Calculated properties

[SevenNet-l3i5 (machine-learned potential)] trigonal PdAgB2F8 (No. 164): volume = 15 Å³ per atom